Simulation summary

GGA-PBEsol gives Ni3AgAl4 (11-20) (R3m) (5.4 Å film) a mean NN distance of 2.511 Å, a film thickness measured between the outermost atomic centers of 4.335 Å and a shortest interatomic distance of 2.288 Å. r²SCAN gives a zirconium atom occupying a hafnium lattice site in HfTiP (P31m) (1 in 9) a ΔE_sub of -0.27 eV.